DFT results

[r2SCAN, against HSE06's band edges] hexagonal Ga2S3, Co_Ga: acceptor CTL w.r.t. VBM = 0.82 eV, deepest defect level measured from the nearest band edge = 0.82 eV
[DFT (r2SCAN)] beta-Si3N4 [P63/m] (remark: with most of the surface rearranged): elongation ratio of the Wulff shape = 1.37, flatness of the equilibrium crystal habit = 1, percentage of total facet area from the dominant form in the equilibrium morphology = 59 %, weighted surface energy of the Wulff shape = 2.49 J m-2, ΔE_f (5 nm particle) = -1.073 eV/atom, degree of sphericity of the equilibrium crystal habit = 0.924; vs experiment: Si3N4 (phase not stated): mean surface energy = 1.8 J/m² (clean powder surface)